Compound  Symmetry  Case  Method  Remark  Result
2H-tungsten disulfide  P63/mmc  I substitutional on S (I_S), under the most favourable growth conditions for the dopant, Δμ_I = -1.06 eV and Δμ_S = -1.37 eV relative to the elemental phases  r²SCAN+rVV10 with HSE06 band edges  not converged with the cell's size; the defect may not keep this charge in a larger cell; not checked against measurements  formation energy with Fermi level at valence band top (charge -2) 6.39 eV
rock salt magnesium oxide  -  Cr interstitial (Cr_i), chemical potentials referenced to the elemental phases  HSE  a lower state may be missing; the guest may have taken a host atom's site; a hybrid suits this metal reservoir poorly; not checked against measurements  formation energy with Fermi level at valence band top (charge +3) -1.40 eV
γ-InSe  R3m  interstitial H, in the growth that favours it most, with chemical potentials relative to the elements of -0.71 eV for H  r²SCAN+rVV10 with HSE06 band edges  a lower state may be missing; not checked against measurements  formation energy with Fermi level at valence band top (charge +1) 1.07 eV; formation energy with Fermi level at valence band top (charge 0) 2.19 eV; formation energy with Fermi level at valence band top (charge -1) 2.55 eV; formation energy with Fermi level in mid gap 1.65 eV
4H-silicon carbide  -  vanadium substitutional on Si, substitutional 2a site bonded to 4 C, mean bond length at the site 1.88 Å, chemical-potential limit that minimises the formation energy, μ_V − μ_V(elemental) = -1.21 eV, μ_Si − μ_Si(elemental) = -0.59 eV  r²SCAN with HSE06 band edges  not checked against measurements  formation energy with Fermi level at valence band top (charge +1) 1.19 eV; formation energy with Fermi level at valence band top (charge 0) 2.66 eV; formation energy with Fermi level at valence band top (charge -1) 4.88 eV; formation energy with Fermi level at valence band top (charge -2) 8.64 eV; formation energy with Fermi level in mid gap 2.66 eV